First-principles data

compound & symmetry & case & method & remark & result & measured \\
\hline
Y2Mn2FeCoGe4 & C222 & - & LAK & - & density of states N(E) averaged over approximately E$_F$ ± 0.4 eV 0.455 states/eV per atom; DOS spin polarization near E$_F$ -26.40 %; maximum site-projected spin moment 3.613 Bohr magnetons & - \\
Heusler TaRu2Al & Fm-3m & - & PBEsol+DMFT & - & highest long-lived on-site d-electron moment in the paramagnetic (PM) phase 0.000 Bohr magnetons; largest instantaneous d-shell moment m$_{inst}$ 1.434 Bohr magnetons & - \\
MnCo$_2$Ga$_3$ & P4/mmm & biaxial ε$_∥$ = -1.2%, (110) plane & r2SCAN+rVV10 & - & density of states N(E) averaged over approximately E$_F$ ± 0.2 eV 0.380 states/eV per atom; DOS spin polarization near E$_F$ -19.41 %; maximum site-projected spin moment 3.181 Bohr magnetons; strain-induced change in total energy 3.101 meV atom⁻¹; half-trace of the in-plane stress tensor (compression negative) -3.466 GPa & - \\
ordered Hf$_{0.5}$Zr$_{0.5}$O$_2$ & Pc & biaxial ε$_∥$ = +1%, (001) plane & PBEsol & - & average volume per atom 11 A^3/atom & - \\
ordered Cd$_{0.25}$Zn$_{0.75}$Se$_{0.75}$Te$_{0.25}$ & R3m & - & PBEsol & without LO-TO splitting & top zone-centre optical mode 232 cm-1 & - \\
La$_4$NiPt$_3$Si$_4$ & C2 & - & r2SCAN & - & density of states N(E) averaged over approximately E$_F$ ± 0.4 eV 0.637 states/eV per atom; max. Γ phonon freq. (computed cell) 324.6 cm-1; mixing enthalpy with respect to I41md LaNiSi and I41md LaPtSi -0.135 meV atom⁻¹ & - \\
ordered Ga$_{0.5}$Al$_{0.5}$As$_{0.25}$Sb$_{0.75}$ & P3m1 & biaxial ε$_∥$ = +2%, (11$\bar{2}$0) plane & r2SCAN & - & out-of-plane strain normal to (11$\bar{2}$0) -1.053 % & - \\
Cd2Mg3S3Se2 & R3m & - & PBEsol & - & low-frequency dielectric constant 8 & - \\
Pd4Ni & I4/mmm & - & MEAM (force field) & - & bulk elastic modulus 192 GPa & - \\
KLi2CuO2 & I4/mmm & - & SevenNet-l3i5 (machine-learned potential) & - & lowest q = 0 optical phonon frequency ν$_{opt}$ (minus sign if imaginary) -89.55 cm-1 & - \\
strontium orthovanadate & R$\bar{3}$m & biaxial ε$_∥$ = -3%, (10$\bar{1}$0) plane & HSE06 & - & calculated band gap 5.3 eV & unstrained Sr3V2O8 (rhombohedral, R-3m): optical gap 3.85 eV (fundamental absorption boundary, optical absorption) \\
HfNiRhIn & F-43m & on the lattice of HfRuRhIn & r2SCAN & without LO-TO splitting & top zone-centre optical mode 169 cm-1 & - \\
Cu$_2$Al$_3$ & P$\bar{3}$m1 & - & PBEsol & - & average volume per atom 14 A^3/atom & - \\
Na2ZnGeSeS3 & Cm & - & PET-OMAD-S (machine-learned potential) & - & average volume per atom 22 A^3/atom & - \\
Sc$_2$SbS & R3m & - & PBEsol & without LO-TO splitting & top zone-centre optical mode 275 cm-1 & - \\
ordered Mg$_{0.4}$Cd$_{0.6}$S$_{0.6}$Te$_{0.4}$ & R3m & uniaxial [11$\bar{2}$0] strain of -1.6% & HSE06 & - & calculated direct band gap 0.943 eV; strain-induced change in total energy 1.130 meV atom⁻¹; stress along the uniaxial loading direction (positive for tension) -0.803 GPa & - \\